In experiments on AsGa (sphalerite, F-43m), the band gap is 1.42 eV (298 K). We ran GGA-PBE on wurtzite AsGa and found that its computed band gap is 0.1 eV. When As2AuCoSi2 (#160) is calculated with MACE-MPA-0 (machine-learned potential), the volume is 17 Å³/atom.